Simulation summary

| formula | symmetry | system | theory | remark | result |
|---|---|---|---|---|---|
| GaAs | F-43m | Au on Ga's site at the Ga core of the Frank partial of vacancy type, Burgers vector 1/3⟨111⟩, line along ⟨110⟩, fault plane (111), lowest core structure found, one defect per 16.0 Å of line | r2SCAN | - | nearest-neighbor distance of Au at the dislocation core, charge state 0 2.42 Å; Löwdin charge on Au at the dislocation core in charge state 0 0.56 e; distance r from the core center, most stable site, charge state 0 0.8 Å; excess Voronoi volume, in the undecorated dislocation core, of the lowest-energy site for defect charge 0 9.4 % |
| Cu3Al | Pmmn | free-standing 0.49 nm diameter [010] nanowire, 8 atoms per axial period (Al2Cu6), b longer than a, at 300 K, conduction along the wire axis | PBEsol on rescaled r2SCAN geometries | not checked against measurements; very sensitive to the Fermi level; run without spin, though it may be magnetic | Sharvin conductance at a Fermi-level offset of -0.2 eV 2.50 G₀; Sharvin conductance at a Fermi-level offset of -0.1 eV 2.97 G₀; Sharvin conductance at a Fermi-level offset of +0.1 eV 1.23 G₀; Sharvin conductance at a Fermi-level offset of +0.2 eV 1.99 G₀ |
| intermediate, Si-N cleavage in Si(OH)3-NH2 by HF (aq), SiN_x cluster model | - | 2 further explicit waters, etchant at 1 mol/L, associative path; at this point: adduct | ωB97M-V/SMD//B3LYP-D4 | - | Wiberg bond index (WBI) for the Si-N bond to the departing group 0.42; IAO charge on the central Si atom 1.91 e; IAO atomic charge on the departing N atom -0.77 e; WBI(Si–F, new bond) 0.48 |
| Si(111), with one Br on each top Si atom | - | etch step (*Si)3SiBr + Br(g) → (*Si)2SiBr2 + *Si• (Br• breaking the Si-Si back bond), 1.15 nm² cell | RPBE//r2SCAN+rVV10 | not checked against measurements; the product isn't quite the equation's; without the halogen atom's spin-orbit coupling | energy of reaction at the most stable site found, referenced to the separated reactants 2.26 eV |
| aqueous [TeO2(C2H3O2)(OH)3]²⁻ | - | octahedral, singlet, ligand bound by 1 carboxyl O; ligand, in any protonation state: acetate | B3LYP-D4/C-PCM with no outer waters | - | harmonic frequency of the highest-energy normal mode 3754 1/cm |
| wurtzite gallium nitride | - | Fe_Ga-V_N complex, spin state with total moment 4 μB for defect charge 0 and 3 μB for defect charge -1 | HSE06 | - | mass-weighted structural difference ΔQ = (Σ mi ΔR_i²)^½ between charge states 0 and -1 3.38 amu^½ Å; largest shift in atomic position between the relaxed 0 and -1 charge states 0.36 Å |
| diamond-cubic Ge | Fd-3m | interstitial Mn, at the measured lattice, charge +1, spin 2, about C3v symmetry, nucleus: Ge with 4 Ge at 2.45 to 2.51 Å and 1 Mn at 2.86 Å, 2.86 Å from the atom with the most spin, mean of 3 alike | DD-PBE0 on HSE06 geometries | - | integrated spin magnetization in the atom's Voronoi volume 0.026 electrons |
| MgZn3Se4 | P-43m | Al_i, ordered alloy | r2SCAN with HSE06 band edges | a lower state may be missing; the guest may have taken a host atom's site; an unsure finite-size correction; the host's gap may be too narrow | (+3/+1) defect level above the top of the valence band 1.43 eV; (+3/+1) defect level below the bottom of the conduction band 1.21 eV |
| aqueous-phase Si–H bond breaking induced by F⁻ in the Si(SiH3)3–H cluster representing Si | - | 1 explicit waters beyond the reactants, c(etchant) = 1 mol/L, associative | ωB97M-V/SMD//B3LYP-D4 | this method missed its lab check; with so few waters the separated reactants lie too high, so the etchant seems too reactive | Gibbs free energy of the reactant complex relative to the separated reactants at 25 °C 16.1 kJ mol⁻¹; G(TS1) − G(separated reactants) for Si–F formation at 25 °C 24.2 kJ mol⁻¹; G(adduct intermediate) − G(separated reactants) at 25 °C 12.4 kJ mol⁻¹; relative Gibbs energy of TS2 (Si-H cleavage and H transfer, 25 °C, separated reactants = 0) 71.7 kJ mol⁻¹; relative free energy of the product complex (PC) at 25 °C, with the sum of the isolated reactants set to zero -39.7 kJ mol⁻¹ |
| P adsorbed on Al-terminated NiAl(100) | - | P coverage 1.5 atoms/nm², lowest-energy site | RPBE on rescaled rev-vdW-DF2 geometries | the same calculation in rev-vdW-DF2 missed its lab check on pure metals; the clean slab may be magnetic | P adsorbate formation energy relative to PH3(g) less 3/2 H2(g) (negative means exothermic) -1.66 eV |
| HZO | Pc | Al_Hf-Y_Hf complex, polar orthorhombic phase, Hf and Zr in alternate (001) planes, charge -1, spin 1/2, about C1 symmetry, nucleus: Y with 7 O at 2.14 to 2.56 Å, part of the defect, 2.56 Å from the atom with the most spin | DD-PBE0 on HSE06 geometries | this charge is never the stable one; the isotropic part lacks core polarization | isotropic HFCC of ⁸⁹Y -0.07 MHz; axial component b of the ⁸⁹Y hyperfine tensor (where A∥ = a + 2b) -0.95 MHz |
| gaseous SiMeI2 | - | name: diiodo(methyl)silicon | binary-encounter-Bethe (BEB) theory on G0W0 levels//ωB97X-D3(BJ) | not checked against measurements | electron impact energy at maximum σ_ion 56 eV |
| single Mo atom adsorbed on the Ti(0001) surface at a biaxial tensile strain of 3% | - | - | transition-state theory on RPBE with PBEsol's prefactor | not checked against measurements; functionals disagree on its spin; the prefactor is assumed, and may be tenfold off | adatom-surface atom exchange rate per path at 25 °C 11000 s⁻¹; adatom-surface atom exchange rate per path at 100 °C 490000 s⁻¹; adatom-surface atom exchange rate per path at 250 °C 3.7e+07 s⁻¹; adatom-surface atom exchange rate per path at 400 °C 4.1e+08 s⁻¹ |
| H diffusion along the Σ3(112)[1-10] symmetric tilt GB in fcc Cu | - | - | r2SCAN | this method missed its lab check | Q ∥ [1-10] (incl. any defect formation) 0.18 eV; Q ∥ [11-1] (incl. any defect formation) 0.43 eV; activation energy in the easiest direction minus the bulk value -0.18 eV; activation energy of the triple product sδD_gb minus that of bulk diffusion (easiest direction) -0.25 eV |
| a single Mg adatom at a close-packed step of Ag(100) | - | - | PBEsol | the same calculation in r2SCAN+rVV10 missed its lab check on barriers | Ea for hopping on the upper terrace 0.393 eV; hop barrier for an adatom attached at the step's foot, moving along the step 0.276 eV; Ea for step descent by hopping (initial state at the upper step edge) 0.585 eV; EES (hopping), descent saddle relative to terrace saddle 0.302 eV; step-descent barrier by exchange, from the upper step edge 0.431 eV; ESB for descent by exchange (descent transition state relative to terrace transition state) 0.148 eV |
| Hf0.75Zr0.25O2 + 6.25 at.% Sc (cation basis), orthorhombic Pbca, antipolar, with 1.56% of O sites empty to balance the dopant charge | - | zero pressure, one Hf23Zr7Sc2O63 SQS | r2SCAN+rVV10 | not checked against measurements | shortest cell edge in the pseudocubic setting 5.002 Å; middle pseudocubic lattice parameter 5.068 Å; longest pseudocubic lattice constant 5.222 Å |
| the reaction CH3CHC* → CH2CHC* + H* on Sc/Si-terminated ScSi(010) (axes c < a < b) | - | - | optB88-vdW//rev-vdW-DF2 | the same calculation in rev-vdW-DF2 missed its lab check | activation barrier relative to the adsorbed reactant 0.86 eV |
| amorphous In-Ga oxide (In:Ga = 1:1) | - | O atom (bonded to 1 In and 2 Ga; 3.83 Å from the defect) at interstitial H (charge -1; as H on metal; nearest metals In at 1.8 Å, Ga at 2.9 Å, Ga at 3.0 Å, Ga at 3.2 Å and Ga at 3.3 Å) | HSE06 on r2SCAN geometries | such values missed their lab check; a learned potential made the glass; usually not the lowest form at this charge | ¹⁷O quadrupolar coupling constant C_Q 5.84 MHz |
| SiCl4 on N(CH3)2-covered, Si-terminated NbSi2(10-12) (N(CH3)2 coverage 3.3 nm⁻²) | - | surface cell area 1.53 nm² | rev-vdW-DF2 | this method missed its lab check on clean surfaces; the search may have missed a lower arrangement of the layer | adsorption energy E_ads (negative = bound) -0.46 eV; change in E_ads with respect to the pristine surface (positive = less strongly bound) -0.05 eV |
| amorphous InGaO_x (In/Ga = 1/5) | - | Ga atom (bonded to 5 O at 1.86 to 2.03 Å), pristine, quenched model 8 | r2SCAN | such values missed their lab check; a learned potential made the glass; the sign means little, as η is near 1 | ⁷¹Ga quadrupolar coupling constant C_Q 11.5 MHz; electric field gradient asymmetry parameter 0.95 |
| B3 aluminum arsenide | - | C_As-O_As complex, charge 0, Cs symmetry, local vibrational mode: the 3rd highest of 12 found about its light atoms, mainly a stretch of Al-C | PBEsol at r2SCAN's lattice | further local modes may be missing | vibrational wavenumber in the harmonic approximation using a cell with 64 sites and a single k point 580 1/cm |
| SiH4* → SiH3* + H* on the Si-terminated TaSi2(10-12) surface with 3.9 N(CH3)2/nm² preadsorbed | - | surface cell area 1.53 nm² | rev-vdW-DF2 | this method missed its lab check on clean surfaces' barriers; the layer rearranges into a higher form than its reference, and a lower one may exist | activation barrier relative to the adsorbed reactant 0.06 eV; TS energy vs. gas-phase reactant -0.18 eV; TS energy shift, covered minus clean surface, gas-referenced 0.58 eV |
| monoclinic hafnium oxide | - | Lu_Hf-Lu_Hf complex, charge -1, spin 1/2, about C1 symmetry, nucleus: O with 2 Hf at 2.00 to 2.09 Å and 1 Lu at 2.16 Å, 2.81 Å from the atom with the most spin | r2SCAN on HSE06 geometries | this charge is never the stable one | e²qQ/h for ¹⁷O 1.15 MHz; integrated spin magnetization in the atom's Voronoi volume 0.039 electrons |
| alpha-germanium selenide | - | Pt_i | DD-RSH-CAM | this charge state isn't settled | nearest-neighbour distance dNN of Pt (neighbour: Ge), charge +2 2.41 Å; nearest-neighbour distance dNN of Pt (neighbour: Se), charge 0 2.39 Å |
| Ti in place of Mo at the coincidence heterointerface of tetragonal MoSi2(110) and Si-terminated zinc-blende (3C) SiC(111) | - | substituting at the Mo site of greatest compression, areal density one solute per 0.71 nm², 4:9 cell matching, rotation angle 0.1°, SiC in-plane strains of -2% and -2.3% | r2SCAN | not checked against measurements; an idealized interface, with no sites tried inside the SiC | energy change on moving the solute from a substitutional site in bulk MoSi2 to the segregation site 0.18 eV |
| 3C-gallium phosphide | - | Ba_Ga | r2SCAN | - | number of singly occupied orbitals in the +1 charge state 0.0; number of singly occupied orbitals in the 0 charge state 1; number of singly occupied orbitals in the -1 charge state 0.0; m_loc(Ba), q = 0, PAW-sphere projection 0.04 μB |
| clean Si(001)-2×1 treated in a periodic cell of four dimers | - | neutral S atom on Si's site, 1.18 nm² surface cell | RPBE//r2SCAN+rVV10 | r2SCAN+rVV10 missed its lab check; the dopant has lost some of that site's bonds | segregation energy from the ninth to the sixth atomic layer, negative if favourable -0.21 eV |
| RuTi | Pm-3m | N_i, 1 bar N2 atmosphere, in the absence of compound formation | RPBE on rescaled r2SCAN geometries | not checked against measurements | base-10 logarithm of the solid solubility of nitrogen at 100 °C in atoms per matrix atom -7.0; base-10 logarithm of the solid solubility of nitrogen at 400 °C in atoms per matrix atom -5.8; base-10 logarithm of the solid solubility of nitrogen at 800 °C in atoms per matrix atom -5.1 |
| solution-phase reaction HF + GeH2F(SiH3) → GeH2F2 + SiH4 (solvent: water) | - | 1 M undissociated species in pure water, implicit solvent only | DLPNO-CCSD(T)/CBS//B3LYP-D4 plus ωB97M-V/SMD solvation | checked against only a few measurements; the continuum hydrates HF too weakly | ΔG of reaction (25 °C) -51.7 kJ mol⁻¹ |
| B4 zinc oxide | - | S_O-V_Zn complex, most favourable atomic arrangement for each defect charge | DD-r2SCAN | not checked against measurements | V_rel (q = 0) 3.7 Å^3; dE_f/dε for biaxial strain in the (001) plane, tension positive, q = 0 -88 meV/%; strain sensitivity of the defect formation energy under [100] uniaxial tensile stress, signed minimum over orientations (q = 0) -38 meV/%; maximum ∂E_form/∂ε over orientations, uniaxial tension along [100] with lateral relaxation, charge state 0 -17 meV/% |
| an O vacancy with added F near the interface of SiO2 on Si(001) (model 3) | - | 0.3 Å into the Si from interface 1 | HSE06 | one site in one model; not checked against measurements | energy released on binding a free F atom, with the defect in charge state 0 both before and after 4.16 eV; binding energy referenced to a single F atom in vacuum (p-type limit with EF at the Si VBM, positive for exothermic binding) 5.17 eV; binding energy Eb with respect to a free F atom (EF at Si mid-gap, Eb > 0 if bound) 4.61 eV; binding energy relative to an isolated F atom with the Fermi level at the Si conduction band minimum (positive = bound) 4.37 eV |
| amorphous multicomponent oxide with In, Ga and Zn cations in a mole ratio of 2:1:3 | - | O atom (bonded to 4 Zn; 2.84 Å from the defect) at an O vacancy holding one H (charge -1; as H on metal; the missing O was bonded to 1 In and 2 Zn; nearest metals Zn at 1.2 Å, In at 1.8 Å, Zn at 2.0 Å, Zn at 3.2 Å and Zn at 3.3 Å) | HSE06 on r2SCAN geometries | such values missed their lab check; a learned potential made the glass; it may ionize in a larger cell; metals trap two of the electrons, and in HSE06 such forms are almost never as stable as charge +1 | ¹⁷O quadrupolar coupling constant C_Q 1.37 MHz |